Calculated properties

Boltzmann equation in the hybrid HSE06 gives monoclinic GaAlO3 in C2/m a κ_C/(κ_P + κ_C) at 300 K (phonon BTE, HSE06) of 1.00 %, a κ_L anisotropy (max/min) at 300 K from the HSE06 phonon BTE of 1.86, a HSE06 Boltzmann-transport lattice thermal conductivity κ_l along the poorest-conducting direction at 300 K of 18.99 W/m·K, a phonon ⟨Γ/ω⟩ at 300 K (HSE06, BTE) of 1.00 % and a HSE06 lattice thermal conductivity κ_lat at 300 K, averaged over x, y and z of 25.6 W/m·K.

Boltzmann equation in the hybrid HSE06 predicts that ZnAlSbTe in R3m has a κ_C/(κ_P + κ_C) at 300 K (phonon BTE, HSE06) of 0.26 %, a κ_lat anisotropy (most conductive over least conductive direction) at T = 300 K in HSE06 of 1.13, a lowest principal lattice thermal conductivity κ_lat at T = 300 K with the HSE06 hybrid functional of 14.23 W/m·K, a mode-averaged phonon linewidth normalized by frequency at 300 K with the HSE06 hybrid functional of 0.6 % and a direction-averaged lattice thermal conductivity κ_lat at 300 K from the HSE06 phonon BTE of 15.44 W/m·K.

Boltzmann equation in the hybrid HSE06 predicts that BaLaAlO4 in P212121 has a κ_C/(κ_P + κ_C) at 300 K (phonon BTE, HSE06) of 20.83 %, a κ_L anisotropy (max/min) at 300 K from the HSE06 phonon BTE of 1.05, a HSE06 Boltzmann-transport lattice thermal conductivity κ_l along the poorest-conducting direction at 300 K of 1.91 W/m·K, a phonon ⟨Γ/ω⟩ at 300 K (HSE06, BTE) of 3.00 % and a HSE06 lattice thermal conductivity κ_lat at 300 K, averaged over x, y and z of 1.97 W/m·K.

Boltzmann equation in the hybrid HSE06 predicts that Ga2SnTe in I-42d has a κ_C/(κ_P + κ_C) at 300 K (phonon BTE, HSE06) of 1.56 %, a κ_L anisotropy (max/min) at 300 K from the HSE06 phonon BTE of 1.13, a HSE06 Boltzmann-transport lattice thermal conductivity κ_l along the poorest-conducting direction at 300 K of 7.68 W/m·K, a phonon ⟨Γ/ω⟩ at 300 K (HSE06, BTE) of 1.22 % and a HSE06 lattice thermal conductivity κ_lat at 300 K, averaged over x, y and z of 8.4 W/m·K.

Boltzmann equation in the hybrid HSE06 gives KNd2NbO6 in C2/m a κ_C/(κ_P + κ_C) at 300 K (phonon BTE, HSE06) of 12.63 %, a κ_L anisotropy (max/min) at 300 K from the HSE06 phonon BTE of 1.51, a HSE06 Boltzmann-transport lattice thermal conductivity κ_l along the poorest-conducting direction at 300 K of 2.86 W/m·K, a mode-averaged phonon linewidth normalized by frequency at 300 K with the HSE06 hybrid functional of 2.7 % and a HSE06 lattice thermal conductivity κ_lat at 300 K, averaged over x, y and z of 3.54 W/m·K.

Boltzmann equation in the hybrid HSE06 predicts that RbCuMnS2 in I-4m2 has a κ_C/(κ_P + κ_C) at 300 K (phonon BTE, HSE06) of 6.78 % and a phonon ⟨Γ/ω⟩ at 300 K (HSE06, BTE) of 5.11 %.

Boltzmann equation in the hybrid HSE06 gives AgAlTe2 in I-42d a κ_C/(κ_P + κ_C) at 300 K (phonon BTE, HSE06) of 3.90 %, a κ_L anisotropy (max/min) at 300 K from the HSE06 phonon BTE of 1.07, a HSE06 Boltzmann-transport lattice thermal conductivity κ_l along the poorest-conducting direction at 300 K of 1.90 W/m·K, a phonon ⟨Γ/ω⟩ at 300 K (HSE06, BTE) of 2.22 %, a direction-averaged lattice thermal conductivity κ_lat at 300 K from the HSE06 phonon BTE of 1.99 W/m·K and a directionally averaged HSE06 κ_L at 300 K with 20 nm grains of 0.657 W/m·K.

Boltzmann equation in the hybrid HSE06 gives Ba2Cu3O5 in Cmmm a κ_C/(κ_P + κ_C) at 300 K (phonon BTE, HSE06) of 8.41 % and a phonon ⟨Γ/ω⟩ at 300 K (HSE06, BTE) of 2.75 %.

Boltzmann equation in the hybrid HSE06 predicts that ScInN2 in Pmc21 has a κ_C/(κ_P + κ_C) at 300 K (phonon BTE, HSE06) of 0.00 %, a κ_L anisotropy (max/min) at 300 K from the HSE06 phonon BTE of 1.51, a HSE06 Boltzmann-transport lattice thermal conductivity κ_l along the poorest-conducting direction at 300 K of 39.38 W/m·K, a phonon ⟨Γ/ω⟩ at 300 K (HSE06, BTE) of 0.50 % and a HSE06 lattice thermal conductivity κ_lat at 300 K, averaged over x, y and z of 47.8 W/m·K.

Boltzmann equation in the hybrid HSE06 predicts that SrZn7O8 in P3m1 has a κ_C/(κ_P + κ_C) at 300 K (phonon BTE, HSE06) of 4.00 %, a κ_L anisotropy (max/min) at 300 K from the HSE06 phonon BTE of 1.01, a HSE06 Boltzmann-transport lattice thermal conductivity κ_l along the poorest-conducting direction at 300 K of 9.66 W/m·K, a phonon ⟨Γ/ω⟩ at 300 K (HSE06, BTE) of 1.60 % and a HSE06 lattice thermal conductivity κ_lat at 300 K, averaged over x, y and z of 9.7 W/m·K.

Boltzmann equation in the hybrid HSE06 predicts that CaLa2CoO6 in R-3 has a κ_C/(κ_P + κ_C) at 300 K (phonon BTE, HSE06) of 17.28 % and a phonon ⟨Γ/ω⟩ at 300 K (HSE06, BTE) of 4.07 %.

Boltzmann equation in the hybrid HSE06 predicts that InGeO3 in P-31m has a κ_C/(κ_P + κ_C) at 300 K (phonon BTE, HSE06) of 1.00 %, a κ_L anisotropy (max/min) at 300 K from the HSE06 phonon BTE of 1.29, a HSE06 Boltzmann-transport lattice thermal conductivity κ_l along the poorest-conducting direction at 300 K of 17.05 W/m·K, a phonon ⟨Γ/ω⟩ at 300 K (HSE06, BTE) of 1.20 % and a HSE06 lattice thermal conductivity κ_lat at 300 K, averaged over x, y and z of 20.4 W/m·K.

Boltzmann equation in the hybrid HSE06 gives Na3LiTeO5 in P-1 a κ_C/(κ_P + κ_C) at 300 K (phonon BTE, HSE06) of 13.39 %, a κ_L anisotropy (max/min) at 300 K from the HSE06 phonon BTE of 1.49, a lowest principal lattice thermal conductivity κ_lat at T = 300 K with the HSE06 hybrid functional of 2.26 W/m·K, a phonon ⟨Γ/ω⟩ at 300 K (HSE06, BTE) of 3.13 % and a direction-averaged lattice thermal conductivity κ_lat at 300 K from the HSE06 phonon BTE of 2.95 W/m·K.

Boltzmann equation in the hybrid HSE06 predicts that Na2ZnO2 in P21/c has a κ_C/(κ_P + κ_C) at 300 K (phonon BTE, HSE06) of 21.44 %, a κ_L anisotropy (max/min) at 300 K from the HSE06 phonon BTE of 1.24, a HSE06 Boltzmann-transport lattice thermal conductivity κ_l along the poorest-conducting direction at 300 K of 2.64 W/m·K, a phonon ⟨Γ/ω⟩ at 300 K (HSE06, BTE) of 4.22 % and a HSE06 lattice thermal conductivity κ_lat at 300 K, averaged over x, y and z of 2.89 W/m·K.

Boltzmann equation in the hybrid HSE06 gives alpha-hafnium(IV) fluoride a κ_C/(κ_P + κ_C) at 300 K (phonon BTE, HSE06) of 11.36 %, a κ_L anisotropy (max/min) at 300 K from the HSE06 phonon BTE of 1.65, a HSE06 Boltzmann-transport lattice thermal conductivity κ_l along the poorest-conducting direction at 300 K of 4.50 W/m·K, a phonon ⟨Γ/ω⟩ at 300 K (HSE06, BTE) of 2.54 % and a HSE06 lattice thermal conductivity κ_lat at 300 K, averaged over x, y and z of 5.47 W/m·K.

Boltzmann equation in the hybrid HSE06 predicts that GeV2O6 in P-1 has a κ_C/(κ_P + κ_C) at 300 K (phonon BTE, HSE06) of 3.70 % and a mode-averaged phonon linewidth normalized by frequency at 300 K with the HSE06 hybrid functional of 2.0 %.